First-principles data

| compound | symmetry | case | functional | result |
|---|---|---|---|---|
| SrIn4 | I4/mmm | on the lattice of KIn4 | PBEsol | density of states within about 0.2 eV of the Fermi level 0.349 states/eV per atom; Drude plasma energy (mean over directions) 4.622 eV; Drude plasma energy (in the basal plane) 5.156 eV; Drude plasma energy (along c) 3.305 eV; resistivity times mean free path, ρλ (mean over directions) 20.71 10⁻¹⁶ Ω m²; resistivity times mean free path, ρλ (in the basal plane) 17.41 10⁻¹⁶ Ω m² |
| HfNb2Mo3 | Cmmm | - | r²SCAN | density of states within about 0.2 eV of the Fermi level 1.010 states/eV per atom |
| Mo2AuC (molybdenum gold carbide) | P6_3/mmc | on the lattice of Nb2AuC | HSE06 | density of states within about 0.2 eV of the Fermi level 0.518 states/eV per atom |
| C15 NbCr2 | Fd-3m | +1.5% biaxial strain in the (001) plane, other dimensions held | HISS | density of states within about 0.2 eV of the Fermi level 0.495 states/eV per atom; energy relative to the unstrained cell 9.573 meV/atom; mean in-plane stress, positive in tension 7.244 GPa |
| CoSnO2 (cobalt tin oxide) | P6_3/mmc | on the lattice of CrSnO2 | MVS | density of states within about 0.2 eV of the Fermi level 0.216 states/eV per atom |
| PtRh5 | P-62m | - | MS2 | density of states within about 0.2 eV of the Fermi level 1.809 states/eV per atom |
| intermetallic TiMoRu3Ni3 | P4mm | - | PBEsol | density of states within about 0.2 eV of the Fermi level 0.778 states/eV per atom; shear modulus (Hill average) 123.2 GPa; Young's modulus (Hill average) 319.1 GPa; elastic constant C11 375.9 GPa; elastic constant C12 193.8 GPa; elastic constant C13 209.2 GPa |
| ScGa | Cmcm | - | HSE06 | density of states within about 0.2 eV of the Fermi level 0.653 states/eV per atom; mean Fermi velocity 3.578 10⁵ m/s |